optB88-vdW gives trigonal ordered W0.25Mo0.75N (#164) (ε_biax = +1.5% in the (0001) plane) a density of states within about 0.2 eV of the Fermi energy of 0.390 states/eV per atom.
PW91 gives TiNiCuZn (P4mm) a density of states within about 0.2 eV of the Fermi energy of 0.737 states/eV per atom and a mean magnitude of the group velocity on the Fermi surface of 3.050 10⁵ m/s.
DFT (PBEsol) predicts that trigonal Al2 C2 Cr3 Ti1 (#156) (sheared by +3.38% between the [1-100] and [11-20] axes) has a density of states within about 0.2 eV of the Fermi energy of 0.607 states/eV per atom, a strain energy of 5.668 meV per atom and a stress in shear of 4.677 GPa.
MS2 predicts that L10 PtZn (P4/mmm) has a density of states within about 0.2 eV of the Fermi energy of 0.229 states/eV per atom and a mean magnitude of the group velocity on the Fermi surface of 10.86 10⁵ m/s.